PbBi2Sb2Te7 in P3m1, Cd incorporated on the Sb sublattice (Cd_Sb) (site 2 of 2), 1 in 6
functional: revPBE+D3(BJ)
computed widest gap near the Fermi level: 0.408 eV
computed gap between filled and empty levels: 0.000 eV

K2NaInP2 in C2/c, Pb substituting for In, 1 in 4
functional: DFT (PBE)
computed widest gap near the Fermi level: 0.453 eV
computed gap between filled and empty levels: 0.000 eV